First-principles data

* Zr (#194), (0001) intrinsic stacking fault with ...ABABCBCB... stacking, under 3% tensile strain along the plane's normal, counting the work against that constant stress: LDA on r²SCAN geometries (remark: not checked against measurements) fault energy per unit area 145 mJ/m²
* Cu3Pd (#221), (111) CSF, with a shift of 1/6[11-2]: LDA on r²SCAN geometries (remark: the same calculation in r2SCAN missed its lab check) fault energy per unit area 124 mJ/m²
* Al (Fm-3m), intrinsic stacking fault on (111), under 3% tensile strain along the plane's normal, counting the work against that constant stress: LDA on r²SCAN geometries (remark: not checked against measurements) fault energy per unit area 109 mJ/m²
* GaSb (F-43m), intrinsic stacking fault on (111), in a short supercell: PBEsol on r²SCAN geometries (remark: the same calculation in r2SCAN missed its lab check on alloys) fault energy per unit area 44.7 mJ/m²
* RuTi (#221), APB on (112), with a shift of 1/2[11-1]: LDA on r²SCAN geometries (remark: the same calculation in r2SCAN missed its lab check) fault energy per unit area 1393 mJ/m²
* AlN (F-43m), extrinsic stacking fault on (111): PBEsol on r²SCAN geometries (remark: not checked against measurements) fault energy per unit area -154 mJ/m²
* SiC (#216), (111) CTB, a rotation twin, under 3% compressive strain along the plane's normal, counting the work against that constant stress: LDA on r²SCAN geometries (remark: not checked against measurements) fault energy per unit area -2.0 mJ/m²
* ZnO (#186), (0001) intrinsic stacking fault with ...ABABCBCB... stacking, under 3% compressive strain along the plane's normal, counting the work against that constant stress: PBEsol on r²SCAN geometries (remark: not checked against measurements) fault energy per unit area 34.7 mJ/m²
* (111) intrinsic stacking fault in a zinc-blende Ga0.5In0.5Sb random alloy, without segregation: PBEsol on r²SCAN geometries (remark: the same calculation in r2SCAN missed its lab check) stacking fault energy (SFE) 38.4 mJ/m²
* (111) intrinsic stacking fault in a zinc-blende In0.25Ga0.75P random alloy, without segregation: HSE06 on r²SCAN geometries (remark: the same calculation in r2SCAN missed its lab check) stacking fault energy (SFE) 30.0 mJ/m²
* ZnS (F-43m), coherent twin boundary on (111), a rotation twin, under 3% tensile strain along the plane's normal, counting the work against that constant stress: r2SCAN (remark: not checked against measurements) fault energy per unit area 2.9 mJ/m²
* AlAs (#216), (111) ISF, in a short supercell: r2SCAN (remark: this method missed its lab check on alloys) fault energy per unit area 26.0 mJ/m²
* GaP (#216), 3-layer microtwin on (111), both faces together: LDA on r²SCAN geometries (remark: not checked against measurements) fault energy per unit area 34.4 mJ/m²
* Ru (Fm-3m), coherent twin boundary on (111), under 3% compressive strain along the plane's normal, counting the work against that constant stress: PBEsol on r²SCAN geometries (remark: not checked against measurements) fault energy per unit area -341 mJ/m²
* (0001) intrinsic I2 fault in a disordered hcp Ru0.667Rh0.333 solid solution, without segregation: RPBE on r²SCAN geometries (remark: the same calculation in r2SCAN missed its lab check) stacking fault energy (SFE) 325 mJ/m²
* BN (#216), (111) CTB, a rotation twin, under 3% tensile strain along the plane's normal, counting the work against that constant stress: LDA on r²SCAN geometries (remark: not checked against measurements) fault energy per unit area 35.0 mJ/m²
* C (#227), (111) CTB, under 2% tensile biaxial strain in the plane: r2SCAN (remark: not checked against measurements) fault energy per unit area 182 mJ/m²
* Ni3Si (#221), intrinsic superlattice stacking fault (S-ISF) on (111), with a shift of 1/3[-1-12]: PBEsol on r²SCAN geometries (remark: the same calculation in r2SCAN missed its lab check) fault energy per unit area 421 mJ/m²
* InAs (#216), (111) ISF, under 2% compressive biaxial strain in the plane: r2SCAN (remark: not checked against measurements) fault energy per unit area 23.2 mJ/m²
* Os (#194), I2-type BSF on (0001), under 2% tensile biaxial strain in the plane: LDA on r²SCAN geometries (remark: not checked against measurements) fault energy per unit area 897 mJ/m²
* InN (#186), inversion boundary (IDB* model) with (10-10) boundary plane, under 3% compressive strain along the plane's normal, counting the work against that constant stress: PBEsol on r²SCAN geometries (remark: not checked against measurements) fault energy per unit area 247 mJ/m²
* Nb (Im-3m), coherent twin boundary on (112), after sliding sideways from the ideal structure, under 3% tensile strain along the plane's normal, counting the work against that constant stress: r2SCAN (remark: not checked against measurements) fault energy per unit area 226 mJ/m²
* I2 stacking fault on (0001) in a random wurtzite Al0.75Sc0.25N alloy, without segregation: r2SCAN (remark: this method missed its lab check) stacking fault energy (SFE) 412 mJ/m²
* Ge (#194), cubic stacking inclusion, four layers thick, on (0001), both faces together: HSE06 on r²SCAN geometries (remark: not checked against measurements) fault energy per unit area -148 mJ/m²
* CdS (#186), inversion boundary (IDB* model) with (10-10) boundary plane, under 2% tensile biaxial strain in the plane: PBEsol on r²SCAN geometries (remark: not checked against measurements) fault energy per unit area 81.3 mJ/m²
* BAs (#216), (111) CTB, a rotation twin, with 2×10²⁰ free holes per cm³: HSE06 on r²SCAN geometries (remark: not checked against measurements; the cell has little or no gap) fault energy per unit area 14.0 mJ/m²
* MoSi2 (#139), stacking fault in the (110) plane, with a shift of 1/4[1-11]: LDA on r²SCAN geometries (remark: the same calculation in r2SCAN missed its lab check) fault energy per unit area 293 mJ/m²
* InSb (#216), APB on (110), after sliding sideways from the ideal structure, under 2% tensile biaxial strain in the plane: PBEsol on r²SCAN geometries (remark: not checked against measurements) fault energy per unit area 174 mJ/m²
* AlP (#216), (111) CTB, a rotation twin: PBEsol on r²SCAN geometries (remark: not checked against measurements) fault energy per unit area 3.1 mJ/m²
* TiC (#225), (111) coherent twin boundary with a cation twin plane: PBEsol on r²SCAN geometries (remark: not checked against measurements) fault energy per unit area 893 mJ/m²
* AlSb (#216), (111) ISF, with 10×10²⁰ free holes per cm³: r2SCAN (remark: not checked against measurements) fault energy per unit area 25.6 mJ/m²
* ZnTe (#216), (111) CTB, a rotation twin, under 2% tensile biaxial strain in the plane: r2SCAN (remark: not checked against measurements) fault energy per unit area 14.6 mJ/m²